Computed values

compound & space group & case & functional & remark & result \\
\hline
Al2Co6Eu3 & Im-3m & - & PBE+U & - & volume 17 Å³ per atom \\
chromium triiodide & - & isolated sheet & PBEsol & - & largest local magnetic moment (spin contribution) 2.915 μB \\
γ-GeTe & Pnma & - & LDA & - & energy difference ΔE vs. the rock salt (B1) structure 61.64 meV per atom \\
RhMn3Li2O8 & R-3m & - & PBE+U & - & lattice parameter a 5.947 angstrom; c-axis lattice parameter 14.57 angstrom \\
HgAuAgSiTe4 & I-4 & - & PBE & doubtful: it includes the strain energy of another functional's geometry & enthalpy of formation -0.1 eV per atom \\
CdCaS2O8 & Amm2 & - & PBEsol+D3(BJ) & - & electron band mass 0.49 m_e \\
delta′-Ti2N & I41/amd & +2% biaxial strain in the (001) plane, other dimensions held & PBEsol & - & electronic density of states near the Fermi level (within about 0.2 eV) 0.450 states/eV per atom; strain-induced change in total energy 15.23 meV per atom; average in-plane stress (σxx + σyy)/2 (tensile > 0) 9.544 GPa \\
alpha-Ga4GeO8 & C2/m & biaxially strained by +2% in the (010) plane, cell otherwise fixed & GFN1-xTB (tight binding) & - & strain-induced change in total energy 6.037 meV per atom; average in-plane stress (σxx + σyy)/2 (tensile > 0) 3.896 GPa \\